Calculated properties

According to PBEsol ΔSCF on r2SCAN+rVV10 geometries, a surface Ni atom (bonded to 9 Ni, and to C and Mo of the adsorbate; 0.1 Å above the adsorbate-free surface's top heavy atom; one of 2 alike) beside reacted Mo(CO)6 (split into C5MoO5 (on Ni) and CO (on Ni)) on uncovered (111) face of nickel (surface coverage 1.20 nm⁻²) (remark: its lab check passed, but had no case like this; other products may be lower; about the mean of a spin-split line) has a XPS chemical shift of Ni 2p3/2 from the substrate component of -0.22 eV. At the HSE06 on r2SCAN geometries level, an O atom (bonded to 3 In and 1 Zn; 2.43 Å from the defect) at an O vacancy with one H 2.9 Å away (charge -1; as H on metal; the missing O was bonded to 1 In and 3 Zn; the metals nearest to the vacant site are Zn at 1.5 Å, Zn at 1.6 Å, Zn at 1.9 Å, In at 2.7 Å and In at 2.9 Å) in a-InZnO (In:Zn = 1:2) (remark: such values missed their lab check; a learned potential made the glass; metals trap two of the electrons, and in HSE06 such forms are almost never as stable as charge +1; the sign means little, as η is near 1) shows a ¹⁷O quadrupole coupling constant (C_Q) of 1.70 MHz. At the HSE06 on r2SCAN geometries level, an In atom (bonded to 5 O; 3.08 Å from the defect) at an O vacancy (charge +2; the missing O was bonded to 1 In, 1 Ga and 1 Zn; nearest metals Ga at 1.9 Å, Zn at 2.1 Å, In at 3.0 Å, In at 3.1 Å and In at 3.4 Å) in amorphous In-Ga-Zn-O (In:Ga:Zn = 1:2:1) (remark: such values missed their lab check, which had only other elements; a learned potential made the glass; the structure isn't a minimum in HSE06; includes a lasting rearrangement of the glass; the sign means little, as η is near 1) shows a C_Q(¹¹⁵In) of -202 MHz. At the GGA-PBEsol level, a random distribution of Zr on the Ti sublattice of orthorhombic TiSi2 (Fddd, No. 70) (c = 11.9/100 per lattice site, or 36% relative to Ti sites only) shows a ρ of 4.50 g/cm3 and a volume change relative to the perfect crystal with the same number of lattice sites (uncertainty at least 0.5 percentage points) of 6.6 %. At the r²SCAN level, an extra Li atom in amorphous Ta39Al14N47 (relaxed from the largest voids, mean over sites) (remark: a learned potential made the glass) shows a Bader effective charge of Li at its stable site, positive for electron loss of 0.87 e, an atomic volume of Li at its relaxed site from Bader analysis of 3.0 Å^3, a magnetic moment of Li at its equilibrium site of 0 μ_B and a d_min(Li–X) at rest, X = any neighbouring atom of 1.98 Å. According to HSE, B on Si's site next to Cl on C's site in 4H-SiC (P63mc) (in its lowest form at each charge) (remark: not checked against measurements) has a lowest principal elastic dipole moment at charge +1 and E_F = E_v (positive sign: defect expands the lattice) of -0.3 eV, a middle eigenvalue of the elastic dipole tensor, charge state +1, E_F at the valence band maximum (positive for lattice expansion) of 6.3 eV and a P_max(q = +1, E_F = E_VBM), largest eigenvalue of the elastic dipole tensor (positive = expansion) of 12.5 eV. According to PBEsol ΔSCF on r2SCAN+rVV10 geometries, a C atom (in C16H40N4Ta; bonded to N and 3 C) of reacted Ta(NtBu)(NEt2)3 (turned into C16H40N4Ta (with H from the slab, on O)) on hydroxylated m-HfO2(-111) slab with 2.3 singly coordinated and 2.3 bridge-bonded OH groups per nm² of surface (surface coverage 0.57 nm⁻²) (remark: its lab check passed, but had no case like this; other products may be lower) has a binding energy E_b of the carbon 1s level with respect to the vacuum level of the surface without adsorbates (calibrated to one measured line) of 290.83 eV. According to rev-vdW-DF2, the reaction AlI2* → AlI* + I* on Al/Cu-terminated η2-CuAl(001) (axes b < c < a) (remark: this method missed its lab check) has an intrinsic activation energy of the surface step, from the adsorbed reactant of 0.14 eV. At the harmonic transition-state theory on RPBE//rev-vdW-DF2 level, the reaction MoO2(acac)2* → MoO2(acac)* + acac* on Mo(110) precovered with 1.1 acac per nm² (1.75 nm² cell, acac: acetylacetonate) (remark: the barrier may be far too high, as the path may not begin at the reactant's lowest pose; the search may have missed a lower arrangement of the layer; may be too fast, as any rise to the separated fragments isn't counted) shows a log10 of the reactive sticking coefficient at 300 °C, neglecting site blocking by the layer of 0.0. According to r2SCAN+rVV10, a surface O atom (bonded to 2 Al, and to Ta of the adsorbate; accepting an H bond from O; level with the adsorbate-free surface's top heavy atom) beside the adsorbed product of the step O-H* + Ta(NtBu)(NEt2)3 → O-Ta(NtBu)(NEt2)2* + HNEt2 on hydroxylated α-Al2O3(0001), with 15.3 bridging OH per nm² (coverage 0.73 per nm²) (remark: the product may have lower forms) has a minimum O–Al bond length of 1.83 Å, a max. O-Al bond distance of 1.91 Å, an O–Ta(ads) bond length of 2.02 Å and a r(H···A) as hydrogen-bond acceptor from O–H of 2.10 Å. At the transition-state theory with Eckart tunneling on PW6B95-D3(BJ)//ωB97X-D3(BJ) level, the protolysis of Pt(MeCp)Me3 with CH3SH in the gas phase, yielding Pt(CH3S)(CH3)3 + MeCpH (MeCpH: 1-methylcyclopentadiene) (remark: the same calculation in ωB97M-V missed its lab check on rates; part of the path wasn't followed, so the barrier may be higher) shows a log10 of the high-pressure-limit rate constant (cm³ molecule⁻¹ s⁻¹) at 100 °C of -21.9, a log10 of the high-pressure-limit rate constant (cm³ molecule⁻¹ s⁻¹) at 200 °C of -20.4, a log10 of the high-pressure-limit rate constant (cm³ molecule⁻¹ s⁻¹) at 300 °C of -19.5 and a log10 of the high-pressure-limit rate constant (cm³ molecule⁻¹ s⁻¹) at 400 °C of -18.7. At the ωB97M-V without VV10//ωB97X-D3(BJ) level, gaseous Mg(OH)(acac) (name: (acetylacetonato)(hydroxo)magnesium) shows a molecular dipole moment of 4.16 D. At the PBEsol ΔSCF on HSE06 geometries level, an Al atom (bonded to 3 N at 1.85 to 1.89 Å; 2.0 Å from the defect's centre; 5.8 Å into the Al0.25Ga0.75N from the interface at the metal face (0001) of Al0.25Ga0.75N) at an N vacancy (charge +1; 5.8 Å into the Al0.25Ga0.75N from the interface at the N face (000-1) of Al0.25Ga0.75N) in a stack of Si3N4/Al0.25Ga0.75N (polar faces) (remark: atoms' shifts narrowly missed their lab check; one small model of the interface; the frozen core made Al's shifts 12% off in test molecules) shows a ΔE_B(Al 2p) relative to the same atom in the defect-free system of 0.58 eV, an initial-state contribution to the Al 2p core-level shift relative to the same atom without the defect of 0.95 eV and an Al 2p chemical shift due to final-state effects, relative to the same atom in the defect-free system of -0.37 eV. At the r²SCAN level, substitutional La on the Nb site in B-Nb2O5 (C2/c, No. 15) shows an unpaired electron number in the q = +2 state of 0.0, an unpaired electron number in the q = +1 state of 1, an unpaired electron number in the q = 0 state of 0.0, an unpaired electron number in the q = -2 state of 0.0 and an on-site magnetic moment of La in the +1 charge state, integrated over the PAW sphere of 0.00 μ_B. At the HISS level, La on Hf's site in HfZrO4 (Pc) (net spin 2 μB at charge +1 and 1 μB at charge 0) (remark: the same atoms are lower as another defect; from an extrapolated curve; such values missed their lab check) shows a Franck–Condon shift d_FC in charge state +1, from the geometry of charge state 0 of 1.33 eV and a Huang–Rhys factor for lattice relaxation after the charge-state change 0 → +1, evaluated in charge state +1 of 41. According to HISS, interstitial H in amorphous In-Ga-Mg-O with an In:Ga:Mg atomic ratio of 1:1:1 (S5 (154-atom structural model)) (remark: a learned potential made the glass; not checked against measurements) has a (+1/-1) CTL below the CBM (minimum-energy site for each charge, hydridic H only at -1) of -0.51 eV and a depth of the thermodynamic transition level ε(+1/-1) below the CBM, using the most stable site for each charge of -0.22 eV.